Crystal; Case; Theory; Remark; Result
bare Al(111); ordered monolayer of the thiol C12H26S (R-SH → RS* + ½ H2, R = dodecyl), 4.15 molecules per nm², 2 per cell; r2SCAN+rVV10 on rev-vdW-DF2 geometries; "not checked against measurements; a thicker slab binds a little more weakly"; reaction energy per molecule (from the uncoated surface and the gas, negative if favourable) -2.09 eV
bare Pt(111); ordered monolayer of the phosphonic acid C4H11O3P (R-PO(OH)2 → RPO3* + H2, R = butyl), 3.75 molecules per nm², 1 per cell; rev-vdW-DF2; not checked against measurements; "reaction energy per molecule (from the uncoated surface and the gas, negative if favourable) -0.08 eV; reaction energy per area (from the uncoated surface and the gas, negative if favourable) -0.3 eV/nm²; work function of the uncoated surface 5.99 eV"
clean Ta(110); ordered monolayer of the carboxylic acid C8H8O2 (R-COOH → RCOO* + ½ H2, R = benzyl), 5.21 × 10¹⁴ molecules/cm², 2 per cell; BEEF-vdW on rev-vdW-DF2 geometries; "not checked against measurements; a carboxylate has bent over, and binds through its carbon too"; reaction energy per molecule (from the uncoated surface and the gas, negative if favourable) -2.38 eV